DFT results

ordered In<sub>0.75</sub>Al<sub>0.25</sub>As (P-43m), copper incorporated on the aluminum sublattice (Cu<sub>Al</sub>), chemically ordered alloy, growth conditions giving the lowest formation energy, Δμ(Cu) = 0 eV, Δμ(Al) = -1.22 eV with respect to elemental Cu and Al by r²SCAN+rVV10 with HSE06 band edges (remark: not checked against measurements) -> formation energy (charge 0, Fermi level at VBM) 1.50 eV, formation energy (charge -1, Fermi level at VBM) 1.72 eV, formation energy (charge -2, Fermi level at VBM) 2.43 eV, ΔH<sub>f</sub> (E<sub>F</sub> = E<sub>VBM</sub> + E<sub>g</sub>/2) 1.20 eV
wurtzite AlN with Zn on 8.33% of the cation sites and O on 8.33% of the anion sites, stress-free, one quasi-random Al44Zn4N44O4 cell by r2SCAN (remark: the same calculation in r2SCAN+rVV10 missed its lab check) -> ε<sub>∞</sub>,⊥ 4.17, high-frequency dielectric constant parallel to the c axis 4.36